Simulation summary

[HSE06 on r2SCAN geometries] non-crystalline InGaZnO4 formed by cooling at 270 kelvin per picosecond, O atom (bonded to 2 In and 1 Ga; 3.27 Å from the defect) at interstitial H (charge +1; as a hydroxyl; nearest metals Zn at 2.4 Å, Zn at 2.6 Å, In at 2.7 Å, Ga at 3.0 Å and In at 3.0 Å) (remark: such values missed their lab check; a learned potential made the glass; includes a lasting rearrangement of the glass): quadrupole coupling C_Q of ¹⁷O = 4.72 MHz